Simulation summary

ZrAl<sub>3</sub> (C2/m, monoclinic), Ta-for-Zr substitution, 1 in every 8 substituted / DFT (r2SCAN) / lattice parameter a 5.630 angstrom / length of lattice vector b 5.631 angstrom / lattice constant c 9.033 angstrom / average of the 12 shortest interatomic distances from the doping site 2.863 angstrom / relative change in volume per atom -1.306 %